First-principles data

Calculations on pentakis(dimethylamido)tantalum adsorbed on a full inhibitor layer of acetic acid (bound by AcOH + OH* → C2H3O2* + H2O; 0.7 per nm²) on SiOCH, modeled as methylated amorphous SiO2 with 2.8 Si-CH3 and 1.4 OH per nm² (surface cell area 1.45 nm²) with r2SCAN+rVV10 (remark: not checked against measurements; one patch of a glass that a learned potential made; the slab may have a lower form) yield a molecular adsorption energy (negative if bound) of -0.64 eV.